Calculated properties

According to DFT-LDA, the (010) facet of Ga₂AlB₂P₅ [Cm] (5.3 Å thick) has an ionisation energy of 5.56 eV.